[revPBE] TiAgSc2N4 (P-6m2, #187), (0001) plane strained biaxially by -1%: volume = 13.3 Å³/atom
[HSE06 hybrid DFT] NbTaLi8K2O10 (P1, #1), (010) plane strained biaxially by +0.8%: calculated smallest direct gap = 5.718 eV
[DFT (PBEsol)] TiSnBa2O6 (Fm-3m, #225): volume = 13.3 Å³/atom
[DFT (PBEsol)] niobium dioxide (I41/a, #88), (001) plane strained biaxially by -0.75%: lattice constant a = 9.529 Å, lattice constant c = 6.028 Å, density = 6.063 g/cm³, mean distance to the nearest neighbour = 1.944 Å, shortest distance from Nb to its first shell of neighbours = 1.920 Å, longest distance from Nb to its first shell of neighbours = 2.159 Å [lab value: unstrained NbO2 (tetragonal, I41/a): density 5.9 g/cm³ (theoretical density)]